Relaxed structures from a DFT study of ZrCp(NMe2)3 adsorbed on Si(100)-(2×1), with one H on each dimer atom

They can include metastable forms and reference structures, such as a clean host or a free molecule. Learned potentials proposed many of the starting structures, and made any amorphous part.

A slab (C11H47N3Si56Zr), relaxed in r2SCAN+rVV10 with the first 32 atoms held:
118
Lattice="10.8715 0 0 0 10.8715 0 0 0 34" pbc="T T F"
H 0.806 0.806 5.006
H 6.239 0.804 5
H 1.912 1.912 5.006
H 7.35 1.914 5
H 3.524 3.524 5.006
H 8.957 3.522 5
H 4.63 4.63 5.006
H 10.068 4.632 5
H 0.804 6.239 5
H 6.242 6.242 5.006
H 7.348 7.348 5.006
H 1.914 7.35 5
H 3.522 8.957 5
H 8.959 8.959 5.006
H 4.632 10.068 5
H 10.066 10.066 5.006
Si 0 0 5.928
Si 5.436 0 5.928
Si 2.718 2.718 5.928
Si 8.154 2.718 5.928
Si 0 5.436 5.928
Si 5.436 5.436 5.928
Si 2.718 8.154 5.928
Si 8.154 8.154 5.928
Si 4.077 1.359 7.287
Si 9.513 1.359 7.287
Si 1.359 4.077 7.287
Si 6.795 4.077 7.287
Si 4.077 6.795 7.287
Si 9.513 6.795 7.287
Si 1.359 9.513 7.287
Si 6.795 9.513 7.287
Si 8.132 0.023 8.644
Si 5.458 2.694 8.644
Si 10.849 2.741 8.643
Si 8.178 5.414 8.643
Si 2.694 5.461 8.644
Si 0.022 8.13 8.645
Si 5.411 8.177 8.643
Si 2.742 10.848 8.643
Si 1.36 1.358 9.917
Si 4.076 4.077 9.917
Si 6.794 6.796 9.915
Si 9.513 9.513 9.92
Si 6.795 1.358 10.084
Si 9.516 4.08 10.083
Si 1.357 6.795 10.087
Si 4.073 9.509 10.085
Si 2.715 2.72 11.233
Si 5.439 5.434 11.229
Si 8.147 8.156 11.233
Si 0.007 10.867 11.235
Si 8.159 2.719 11.479
Si -0.001 5.438 11.491
Si 2.713 8.154 11.491
Si 5.434 10.867 11.481
Si 9.593 1.283 12.714
Si 3.999 1.431 12.715
Si 1.432 3.997 12.735
Si 6.726 4.154 12.72
Si 4.154 6.714 12.72
Si 9.431 6.88 12.723
Si 6.866 9.437 12.731
Si 1.278 9.585 12.743
Si 2.215 0.512 13.946
Si 4.943 3.21 13.931
Si 3.247 4.91 13.931
Si 7.645 5.947 13.943
Si 5.932 7.645 13.947
Si 8.656 10.377 13.939
Si 0.503 2.204 13.95
Si 10.35 8.664 13.957
H 2.613 0.159 15.341
H 0.117 2.569 15.345
H 5.315 2.837 15.329
H 2.912 5.262 15.34
H 8.036 5.571 15.334
H 5.527 8.016 15.337
H 8.273 10.796 15.319
H 10.688 8.253 15.354
H 2.092 8.597 15.772
H 0.668 5.203 16.064
H 7.894 8.273 16.259
H 2.379 7.003 16.477
C 2.205 8.049 16.722
H 0.538 10.167 16.938
H 9.187 4.487 17.121
C 0.476 5.014 17.11
H 9.153 9.212 17.068
H 3.112 8.447 17.206
C 8.283 8.577 17.247
H 6.981 6.262 17.408
N 1.045 8.203 17.564
C 10.107 4.635 17.666
H 7.504 9.199 17.716
C 0.809 9.608 17.85
H 2.457 5.389 18.069
N 8.621 7.435 18.063
C 1.417 5.114 18.166
C 7.447 6.635 18.334
H 1.702 10.089 18.276
Zr 10.578 6.989 18.578
H 10.867 9.735 18.573
H 6.681 7.222 18.864
H 7.691 5.774 18.959
C 10.273 4.522 19.066
C 0.754 4.812 19.374
H 9.507 4.257 19.782
H 1.193 4.815 20.36
H 1.918 7.712 20.416
N 10.691 7.736 20.504
H 8.648 7.865 20.939
C 1.112 7.859 21.142
C 9.613 7.941 21.443
H 1.249 8.857 21.585
H 9.673 8.937 21.909
H 1.252 7.124 21.952
H 9.63 7.205 22.264

A slab (C11H47N3Si56Zr), relaxed in r2SCAN+rVV10 with the first 32 atoms held:
118
Lattice="10.8715 0 0 0 10.8715 0 0 0 34" pbc="T T F"
H 0.806 0.806 5.006
H 6.239 0.804 5
H 1.912 1.912 5.006
H 7.35 1.914 5
H 3.524 3.524 5.006
H 8.957 3.522 5
H 4.63 4.63 5.006
H 10.068 4.632 5
H 0.804 6.239 5
H 6.242 6.242 5.006
H 7.348 7.348 5.006
H 1.914 7.35 5
H 3.522 8.957 5
H 8.959 8.959 5.006
H 4.632 10.068 5
H 10.066 10.066 5.006
Si 0 0 5.928
Si 5.436 0 5.928
Si 2.718 2.718 5.928
Si 8.154 2.718 5.928
Si 0 5.436 5.928
Si 5.436 5.436 5.928
Si 2.718 8.154 5.928
Si 8.154 8.154 5.928
Si 4.077 1.359 7.287
Si 9.513 1.359 7.287
Si 1.359 4.077 7.287
Si 6.795 4.077 7.287
Si 4.077 6.795 7.287
Si 9.513 6.795 7.287
Si 1.359 9.513 7.287
Si 6.795 9.513 7.287
Si 8.13 0.024 8.644
Si 5.459 2.696 8.644
Si 10.851 2.74 8.644
Si 8.176 5.413 8.643
Si 2.695 5.458 8.645
Si 0.025 8.13 8.644
Si 5.411 8.179 8.643
Si 2.742 10.845 8.644
Si 1.36 1.354 9.918
Si 4.077 4.076 9.919
Si 6.793 6.798 9.914
Si 9.513 9.512 9.916
Si 6.793 1.359 10.084
Si 9.515 4.077 10.081
Si 1.36 6.795 10.087
Si 4.074 9.509 10.088
Si 2.723 2.707 11.232
Si 5.43 5.446 11.23
Si 8.155 8.153 11.229
Si 10.869 10.869 11.235
Si 8.156 2.72 11.48
Si 0 5.435 11.485
Si 2.717 8.149 11.495
Si 5.434 10.87 11.485
Si 9.586 1.284 12.726
Si 4.004 1.429 12.736
Si 1.437 3.991 12.714
Si 6.723 4.163 12.707
Si 4.152 6.715 12.743
Si 9.434 6.87 12.726
Si 6.87 9.434 12.717
Si 1.278 9.586 12.73
Si 2.204 0.503 13.947
Si 0.507 2.21 13.943
Si 4.948 3.227 13.929
Si 3.226 4.904 13.94
Si 7.642 5.946 13.945
Si 5.946 7.656 13.949
Si 10.353 8.664 13.945
Si 8.651 10.367 13.942
H 2.553 0.112 15.345
H 0.134 2.593 15.339
H 5.373 2.889 15.317
H 2.821 5.219 15.338
H 8.02 5.557 15.337
H 5.585 8.075 15.335
H 10.709 8.287 15.345
H 8.271 10.741 15.338
H 3.057 7.782 15.372
H 4.971 0.254 15.654
H 2.145 8.953 16.326
C 2.647 7.981 16.378
H 3.336 1.993 16.465
H 4.753 6.343 16.602
H 1.874 7.215 16.563
C 5.26 0.153 16.713
H 5.648 10.008 16.846
H 6.093 0.851 16.892
N 3.675 7.984 17.39
C 3.676 1.768 17.489
C 4.29 6.687 17.541
N 4.147 0.411 17.612
H 4.473 2.492 17.718
H 3.559 5.911 17.829
H 2.844 1.955 18.165
H 0.978 0.363 18.251
H 5.075 6.72 18.299
H 0.692 8.579 18.468
Zr 3.729 9.59 18.715
C 1.376 10.616 19.042
H 6.577 0.001 19.183
C 1.226 9.219 19.154
H 7.534 9.471 19.697
N 5.439 9.222 19.802
C 6.622 10.051 19.898
C 2.163 0.189 20.135
H 2.463 1.208 20.333
C 1.924 8.796 20.312
H 6.33 7.482 20.601
H 4.569 7.528 20.698
H 1.997 7.778 20.666
C 5.469 8.146 20.767
C 2.491 9.938 20.925
H 6.731 10.485 20.904
H 5.54 8.519 21.802
H 3.089 9.946 21.824
